Simulation summary

O on N's site in a stack of monoclinic HfO2(010) between TiN(001) electrodes with 7.5 more O per nm², in the electrode's outer plane at interface 1, at a site bonded to 5 Ti, 9.4×10¹³ per cm²; r2SCAN (remark: one site in one model); d(O–Ti), shortest bond of the O atom 2.01 Å; Bader charge on O -1.31 e